DFT results

YCu5Au7 in Imm2, orthorhombic
functional: r²SCAN
ε″ (interband, 3 eV): 10
ε″ (interband, 5 eV): 4.7

Yb3SbIBr2 in P4/mmm, tetragonal
functional: r2SCAN+rVV10
ε″ (interband, 3 eV): 3.5
ε″ (interband, 5 eV): 4.2